Computed values

According to DFT-PBEsol, monoclinic Au8Al (space group C2/m) (remark: doubtful) has a reflectance at 589 nm of 68.08 %, a refractive index at 589 nm of 1.027, an extinction coefficient at 589 nm of 2.959 and a refractive index at 193 nm of 1.517.
According to DFT-HSE06, monoclinic Pb3Be3S2Se4 (space group Cm) (-1.5% uniaxial deformation along [010]) (remark: doubtful: the k-mesh, or the interpolation on it, may be too coarse) has a reflectance at 589 nm of 27.21 %, a refractive index at 589 nm of 3.181 and an extinction coefficient at 589 nm of 0.030.
According to DFT-PBEsol, BaIrPb (space group P4/nmm) (at 4 GPa) has a reflectance at 589 nm of 48.97 %, a refractive index at 589 nm of 2.822, an extinction coefficient at 589 nm of 2.741, a refractive index at 193 nm of 1.547 and an extinction coefficient at 193 nm of 2.126.
According to DFT-r2SCAN, 1T-PdSe2 (space group P-3m1) (+2% uniaxial strain along [1-100]) has a reflectance at 589 nm of 65.72 %, a refractive index at 589 nm of 3.130, an extinction coefficient at 589 nm of 4.412, a refractive index at 193 nm of 1.469 and an extinction coefficient at 193 nm of 0.673.
According to DFT-PBEsol, rhombohedral CrNbO3 (space group R-3) has a reflectance at 589 nm of 45.26 %, a refractive index at 589 nm of 2.797, an extinction coefficient at 589 nm of 2.454, a refractive index at 193 nm of 2.059 and an extinction coefficient at 193 nm of 1.238.
According to DFT-HSE06, SrO2 (space group Pnma) (+1.6% biaxial strain in the (001) plane) has a reflectance at 589 nm of 6.304 %, a refractive index at 589 nm of 1.671, an extinction coefficient at 589 nm of 0.000, a refractive index at 193 nm of 1.862 and an extinction coefficient at 193 nm of 0.156.
According to GAM, Cs2GeClBr3 (space group Immm) (remark: doubtful) has a reflectance at 589 nm of 19.21 % and an extinction coefficient at 589 nm of 0.430.
According to DFT-PBEsol, WC-type RuB (at 4.5 GPa) has a reflectance at 589 nm of 44.54 %, a refractive index at 589 nm of 3.613, an extinction coefficient at 589 nm of 2.187, a refractive index at 193 nm of 2.352 and an extinction coefficient at 193 nm of 2.042.
At the DFT-r2SCAN level, Ir2NiCuAl6 (space group Amm2) shows a reflectance at 589 nm of 42.31 %, a refractive index at 589 nm of 3.038, an extinction coefficient at 589 nm of 2.181, a refractive index at 193 nm of 1.929 and an extinction coefficient at 193 nm of 2.384.
According to DFT-PBEsol, Cu7Si2 (space group P-3m1) (at 3 GPa) has a reflectance at 589 nm of 47.87 %, a refractive index at 589 nm of 2.431, an extinction coefficient at 589 nm of 2.623, a refractive index at 193 nm of 1.521 and an extinction coefficient at 193 nm of 2.057.
At the DFT-PBEsol level, tetragonal HfTaGe (space group P4/nmm) shows a reflectance at 589 nm of 51.44 %, a refractive index at 589 nm of 3.344, a refractive index at 193 nm of 1.942 and an extinction coefficient at 193 nm of 2.314.
At the DFT-r2SCAN level, tetragonal ScAlPAs (space group I41md) shows a reflectance at 589 nm of 49.34 %, a refractive index at 589 nm of 5.147, an extinction coefficient at 589 nm of 1.689, a refractive index at 193 nm of 1.323 and an extinction coefficient at 193 nm of 2.407.
According to r²SCAN+D3(BJ), 3R-NbS2 (at 2 GPa) has a reflectance at 589 nm of 25.77 %, a refractive index at 589 nm of 3.026, an extinction coefficient at 589 nm of 0.312, a refractive index at 193 nm of 1.945 and an extinction coefficient at 193 nm of 2.275.
According to GW (G₀W₀@PBE), tetragonal Ca3Ga2O6 (space group I4/mmm) (+1% uniaxial deformation along [100]) has a reflectance at 589 nm of 9.438 %, a refractive index at 589 nm of 1.887, an extinction coefficient at 589 nm of 0.000, a refractive index at 193 nm of 2.183 and an extinction coefficient at 193 nm of 0.236.
According to DFT-PBEsol, orthorhombic TaCoNi2 (space group Amm2) (biaxially strained by +3% in the (001) plane) has a reflectance at 589 nm of 62.31 % and a refractive index at 193 nm of 1.126.
At the DFT-r2SCAN level, YCoIn5 (space group P4/mmm) shows a reflectance at 589 nm of 64.12 %, a refractive index at 589 nm of 4.138, an extinction coefficient at 589 nm of 4.442, a refractive index at 193 nm of 0.805 and an extinction coefficient at 193 nm of 2.294.